First-principles data

- CaGeN2(100) [I-42d] with a W2C(010) [Pbcn] overlayer: r2SCAN+rVV10 with HSE06 band edges (remark: this method failed a lab check: a barrier's change between two metals on one substrate) n-type SBH 2.21 eV, p-type SBH 1.80 eV
- WSe2(0001) [P6_3/mmc] with a TaB2(10-11) [P6/mmm] overlayer: r2SCAN+rVV10 with HSE06 band edges (remark: this method failed a lab check: a barrier's change between two metals on one substrate) n-type SBH 0.465 eV, p-type SBH 0.951 eV